Simulation summary

compound, case, method, remark, result
a shorted capacitor of tetragonal (P4mm) PbZr0.5Ti0.5O3 (001) between Pd(001) electrodes, "17 cation planes thick, ending in (Zr,Ti)O2, ordered alloy, fcc Pd strained to fit the film, abrupt single-domain model, at the interface that the polarization points toward", r2SCAN+rVV10, not checked against measurements, distance from the film's outermost cations to the electrode's first plane 2.02 Å; buckling of the electrode's first plane 0.00 Å; Bader charge of the nearer half of the electrode -1.83 e/nm²; mean Bader charge of the film's outermost O -1.23 e; greatest height of the film's O beyond its outermost cations -0.36 Å
zero-bias junction of FE Hf0.5Zr0.5O2(001) (Pca2_1) with Ti-terminated TiN(111) on both sides, "8 cation planes thick, ordered alloy, rock-salt TiN strained to fit the film, abrupt single-domain model, polarization counted from cubic fluorite, with 1/2 O added and 1/2 H added for each outermost cation at its top interface, polarized toward the top interface, at the interface that the polarization points toward", r2SCAN+rVV10, not checked against measurements; the film reconstructed here, distance from the film's outermost cations to the electrode's first plane 2.71 Å; buckling of the electrode's first plane 0.21 Å; Bader charge of the nearer half of the electrode 9.10 e/nm²; mean Bader charge of the film's outermost H -0.59 e; mean Bader charge of the film's outermost O -1.40 e; greatest height of the film's H beyond its outermost cations 0.54 Å